{"formula": "Al", "sg": "Fm-3m", "case": "substitutional-interstitial Mn-O pair (Mn on the Al site), 108-site supercell", "xc": "DFT-r2SCAN", "remark": "not checked against measurements; may not be converged with the k-mesh", "binding energy of the lowest-energy configuration found (positive = attractive) [eV]": 0.038}
{"formula": "single Ru atom on freestanding 1H-MoS₂ monolayer with an S divacancy formed by removing the top and bottom S atoms of one column", "xc": "rev-vdW-DF2 on r2SCAN+rVV10 geometries", "remark": "the same calculation in r2SCAN+rVV10 missed its lab check", "adsorption energy at the most stable site, relative to the isolated atom (positive = bound) [eV]": 4.88, "transition-state energy for penetration relative to the free atom [eV]": -2.44, "energy at the most stable site relative to an adatom on the pristine sheet [eV]": -1.69, "energy of the penetration transition state referenced to the adatom on the pristine sheet [eV]": 0.75}
{"formula": "single Al atom on freestanding 1T-HfSe₂ monolayer with two Se vacancies at nearest sites on opposite faces", "xc": "HSE06+rVV10 on r2SCAN+rVV10 geometries", "remark": "the same calculation in r2SCAN+rVV10 missed its lab check; the empty opening is metastable", "adsorption energy at the most stable site, relative to the isolated atom (positive = bound) [eV]": 3.07, "transition-state energy for penetration relative to the free atom [eV]": -2.51, "energy at the most stable site relative to an adatom on the pristine sheet [eV]": -0.74, "energy of the penetration transition state referenced to the adatom on the pristine sheet [eV]": -0.19}
{"formula": "Cu", "sg": "Fm-3m", "case": "interstitial N-N pair, 108-site supercell", "xc": "DFT-r2SCAN", "remark": "not checked against measurements", "binding energy of the lowest-energy configuration found (positive = attractive) [eV]": 0.150}